Computed values

RbKCaH4 (space group I4mm) / HSE12s / average electron effective mass: 0.78 m₀
tetragonal Rb<sub>2</sub>CdCl<sub>2</sub>Br<sub>2</sub> (space group I4/mmm, no. 139) / PBEsol / average electron effective mass: 0.44 m₀